Simulation summary

## wurtzite GaP (P63mc)
SCAN+rVV10 results
hole effective mass m_h* harmonically averaged over directions: 0.274 m0
measured: GaP (zincblende, F-43m): hole mass 0.62 m_e

## SrSnZr2O6 (R3)
v2-sregTM results
CBM effective mass: 1.90 m0

## SbNiF6 (R-3), at 6 GPa
WC results
mean density of states in a window of roughly ±0.2 eV centred on E_F: 0.337 states/eV per atom
DOS spin polarization near E_F: -64.09 %
maximum atom-resolved spin moment: 1.460 Bohr magnetons

## Cd7S3Te4 (R3m)
PBEsol+D3 results
remark: doubtful: the gap is so narrow that the bands may be crossed or inverted
calculated direct band gap: 0.018 eV